DFT results

Within LAK on r2SCAN geometries, an O atom (bonded to 1 In, 1 Ga and 1 Zn at 2.01 to 2.12 Å) in amorphous InGaZnO4 (cooled at 270 K/ps) (defect-free, quenched sample 3) (remark: such values missed their lab check; a learned potential made the glass) is found to have an oxygen-17 quadrupolar coupling C_Q of 2.86 MHz.

Within r2SCAN with semicore states, an O atom (bonded to 2 In and 1 Ga at 1.85 to 2.26 Å) in amorphous In-Ga oxide (In:Ga = 3:1) (defect-free, quenched sample 3) (remark: such values missed their lab check; a learned potential made the glass) is found to have an oxygen-17 quadrupolar coupling C_Q of -3.01 MHz.

Within DFT (r2SCAN), an O atom (bonded to 2 Ga and 2 Zn; 2.52 Å from the defect) at an O vacancy holding one H (charge -1; as H on metal; the missing O was bonded to 1 Ga and 3 Zn; nearest metals Zn at 1.5 Å, Zn at 1.6 Å, Zn at 1.8 Å, Zn at 2.0 Å and Zn at 3.3 Å) in non-crystalline Ga-Zn oxide of metal composition Ga:Zn = 1:2 (remark: such values missed their lab check; a learned potential made the glass; metals trap two of the electrons, and in HSE06 such forms are almost never as stable as charge +1) is found to have an oxygen-17 quadrupolar coupling C_Q of -2.82 MHz and an EFG asymmetry parameter η of 0.57.

Within DFT (r2SCAN), an O atom (bonded to 2 Ga and 1 Zn at 1.86 to 2.01 Å) in non-crystalline In–Ga–Zn oxide with [In]:[Ga]:[Zn] = 1:1:2 (melt-quench model no. 3, without defects) (remark: such values missed their lab check; a learned potential made the glass) is found to have an oxygen-17 quadrupolar coupling C_Q of 4.64 MHz and an EFG asymmetry parameter η of 0.39.

Within HSE06 on r2SCAN geometries, an O atom (bonded to 3 In and 1 Zn; 2.35 Å from the defect) at interstitial H (charge +1; as a hydroxyl; nearest metals In at 2.4 Å, In at 2.6 Å, In at 2.7 Å, Zn at 2.7 Å and In at 3.1 Å) in non-crystalline In–Ga–Zn oxide with [In]:[Ga]:[Zn] = 4:1:1 (remark: such values missed their lab check; a learned potential made the glass) is found to have an oxygen-17 quadrupolar coupling C_Q of 2.63 MHz.

Within DFT (r2SCAN), an O atom (bonded to 2 In and 2 Ga; 3.33 Å from the defect) at interstitial H (charge -1; as H on metal; nearest metals In at 1.8 Å, Zn at 1.9 Å, Ga at 2.7 Å, In at 2.9 Å and In at 3.3 Å) in non-crystalline In–Ga–Zn oxide with [In]:[Ga]:[Zn] = 3:1:1 (remark: such values missed their lab check; a learned potential made the glass; usually not the lowest form at this charge; the sign means little, as η is near 1) is found to have an oxygen-17 quadrupolar coupling C_Q of -1.55 MHz and an EFG asymmetry parameter η of 0.96.

An O atom (bonded to 1 Ga and 3 Zn at 1.88 to 2.17 Å) in amorphous Ga-Zn oxide (Ga:Zn = 1:5) (defect-free, quenched sample 1) was studied in LAK on r2SCAN geometries (remark: such values missed their lab check; a learned potential made the glass; the sign means little, as η is near 1), where its oxygen-17 quadrupolar coupling C_Q equals -2.31 MHz.

An O atom (bonded to 2 In, 1 Ga and 1 Zn; 3.88 Å from the defect) at interstitial H (charge +1; as a hydroxyl; nearest metals In at 2.4 Å, In at 2.6 Å, In at 2.8 Å, In at 2.9 Å and In at 3.4 Å) in amorphous In-Ga-Zn oxide (In:Ga:Zn = 3:1:2) was studied in HSE06 on r2SCAN geometries (remark: such values missed their lab check; a learned potential made the glass), where its oxygen-17 quadrupolar coupling C_Q equals 2.79 MHz.

An O atom (bonded to 3 In and 1 Zn at 2.11 to 2.45 Å) in non-crystalline In-Zn oxide of metal composition In:Zn = 1:1 (melt-quench model no. 2, without defects) was studied in LAK on r2SCAN geometries (remark: such values missed their lab check; a learned potential made the glass; the sign means little, as η is near 1), where its oxygen-17 quadrupolar coupling C_Q equals 3.21 MHz.

Within HSE06 on r2SCAN geometries, an O atom (bonded to 1 In and 3 Ga; to 1 In and 2 Ga without the defect; 3.01 Å from the defect) at an O vacancy holding one H (charge +1; as H on metal; the missing O was bonded to 3 Ga; nearest metals Ga at 1.8 Å, Ga at 2.3 Å, Ga at 2.8 Å, Ga at 3.0 Å and Ga at 3.1 Å) in non-crystalline In–Ga–Zn oxide with [In]:[Ga]:[Zn] = 1:4:1 (remark: such values missed their lab check; a learned potential made the glass) is found to have an oxygen-17 quadrupolar coupling C_Q of 5.09 MHz.

An O atom (bonded to 1 In and 2 Ga; 2.86 Å from the defect) at interstitial H (charge +1; as a hydroxyl; nearest metals Ga at 2.3 Å, Ga at 2.5 Å, Ga at 2.5 Å, In at 2.6 Å and Zn at 3.0 Å) in non-crystalline In–Ga–Zn oxide with [In]:[Ga]:[Zn] = 2:2:1 was studied in HSE06 on r2SCAN geometries (remark: such values missed their lab check; a learned potential made the glass), where its oxygen-17 quadrupolar coupling C_Q equals 5.55 MHz.

An O atom (bonded to 2 In and 1 Zn; to 2 In and 2 Zn without the defect; 3.82 Å from the defect) at interstitial H (charge +1; as a hydroxyl; nearest metals In at 2.5 Å, In at 2.7 Å, In at 2.7 Å, Zn at 2.8 Å and Zn at 3.0 Å) in non-crystalline In–Ga–Zn oxide with [In]:[Ga]:[Zn] = 5:1:6 was studied in HSE06 on r2SCAN geometries (remark: such values missed their lab check; a learned potential made the glass), where its oxygen-17 quadrupolar coupling C_Q equals 2.89 MHz.

An O atom (bonded to 1 In, 1 Ga and 2 Zn; 3.30 Å from the defect) at an O vacancy holding one H (charge -1; as H on metal; the missing O was bonded to 2 In, 1 Ga and 1 Zn; nearest metals In at 1.8 Å, In at 1.9 Å, In at 2.7 Å, In at 3.3 Å and Ga at 3.6 Å) in amorphous In-Ga-Zn oxide (In:Ga:Zn = 5:1:3) was studied in HSE06 on r2SCAN geometries (remark: such values missed their lab check; a learned potential made the glass; it may ionize in a larger cell; metals trap two of the electrons, and in HSE06 such forms are almost never as stable as charge +1), where its oxygen-17 quadrupolar coupling C_Q equals 2.40 MHz.

An O atom (bonded to 3 In and 1 Ga; 2.35 Å from the defect) at an O vacancy (charge +2; the missing O was bonded to 3 In and 1 Ga; nearest metals In at 2.1 Å, Ga at 2.1 Å, In at 2.4 Å, In at 2.7 Å and Ga at 3.1 Å) in non-crystalline In-Ga oxide of metal composition In:Ga = 2:1 was studied in DFT (r2SCAN) (remark: such values missed their lab check; a learned potential made the glass), where its oxygen-17 quadrupolar coupling C_Q equals -3.25 MHz and its EFG asymmetry parameter η equals 0.84.

Within LAK on r2SCAN geometries, an O atom (bonded to 3 Ga; 2.48 Å from the defect) at an O vacancy (charge 0; the missing O was bonded to 3 Ga; nearest metals Ga at 1.6 Å, Ga at 1.6 Å, Ga at 2.3 Å, Ga at 3.3 Å and Ga at 3.7 Å) in non-crystalline Ga-Zn oxide of metal composition Ga:Zn = 5:1 (remark: such values missed their lab check; a learned potential made the glass) is found to have an oxygen-17 quadrupolar coupling C_Q of 4.70 MHz.

An O atom (neighbours Ga at 1.83 Å (which has 4 O), Ga at 1.92 Å (6 O), Ga at 1.97 Å (5 O); 2.5 Å from the defect) at interstitial H (charge -1; as H on metal; nearest metals Ga at 1.6 Å, Ga at 2.0 Å, Ga at 2.7 Å, Ga at 2.8 Å and Ga at 3.2 Å) in Ga2O3 in the amorphous phase was studied in HSE06 on r2SCAN geometries (remark: such values missed their lab check; a learned potential made the glass; usually not the lowest form at this charge; the sign means little, as η is near 1), where its oxygen-17 quadrupolar coupling C_Q equals 2.45 MHz and its EFG asymmetry parameter η equals 0.98.